Simulation summary

Q: What does r2SCAN+rVV10 give for the reaction O-[C3H9Si]* + SiH(NMe2)3 → O-SiH(NMe2)2* + [C3H9Si]NMe2 (SiH(NMe2)3 = tris(dimethylamino)silane) at a full inhibitor layer of (dimethylamino)trimethylsilane (bound by SiMe3(NMe2) + H* → SiC3H9* + C2H7N; 2.8 per nm²) on a-SiO₂ with a surface OH coverage of 4.1 per nm² (1.45 nm² cell) (remark: one patch of a glass that a learned potential made; the slab has a lower form)?
A: The Bader charge of the reacting O atom at the transition state is -1.63 e and the Bader charge of the reacting N atom at the transition state is -1.54 e.